Computed values

bare Si0.5Ge0.5(100) in the p(2×2) buckled-dimer reconstruction, surface Si atom (bonded to Si and 2 Ge, and to P of the adsorbate; 0.7 Å below the adsorbate-free surface's top heavy atom) beside intact adsorbed PH3, coverage 0.82 per nm²
functional: HSE06 ΔSCF on r2SCAN+rVV10 geometries
remark: its lab check passed, but had no case like this; one random arrangement of the alloy
Si 2p3/2 BE (vs. E_vac of the adsorbate-free surface, one-point calibration to experiment): 104.69 eV
Si 2p3/2 relative binding energy (substrate line set to zero): 0.46 eV